Calculated properties

trigonal KLi$_2$AcBi$_2$ (space group P$\bar{3}$m1, trigonal), Pd$_\text{Li}$ defect, 1 out of 8 by HSE06 → calculated largest energy gap near the Fermi level 0.655 eV, calculated energy gap between occupied and unoccupied states 0.000 eV
orthorhombic CaY$_2$Se$_4$ (space group Imma, orthorhombic), P$_\text{Se}$ defect (4-fold site), 1 out of 32 by DD-r2SCANH → calculated largest energy gap near the Fermi level 1.930 eV, calculated energy gap between occupied and unoccupied states 1.930 eV, total magnetization of the cell 1 Bohr magnetons, highest spin moment of any atom 0.327 Bohr magnetons